Simulation summary

* Al3Cu8Ru (space group P3m1, No. 156), neutral V_Al defect (next to 13 Cu and 1 Ru), 48 atoms/cell: DFT-HSE06 density of states within about 0.4 eV of the Fermi level 0.256 states/eV per atom
* LaPtAs (space group P63/mmc), P substituting for As, 1 in 12: DFT (LDA) density of states within about 0.4 eV of the Fermi level 0.370 states/eV per atom